Calculated properties

compound	symmetry	functional	calculated electronic band gap [eV]
YBiS<sub>2</sub>Se	P2/m	rVV10	1.20